compound  case  method  remark  ²H NMR quadrupolar coupling parameter C_Q [MHz]  quadrupolar asymmetry parameter ηQ
amorphous ternary oxide containing indium and zinc in a mole ratio of 1 to 1  H atom (neighbours Zn at 1.65 Å (which has 3 O), In at 1.94 Å (5 O); nearest O at 2.43 and 2.53 Å) at interstitial H (charge -1; as H on metal; nearest metals Zn at 1.6 Å, In at 1.9 Å, Zn at 2.4 Å, Zn at 2.7 Å and In at 2.8 Å)  LAK on r²SCAN geometries  such values missed their lab check, which had only other elements; a learned potential made the glass; usually not the lowest form at this charge  0.049  0.54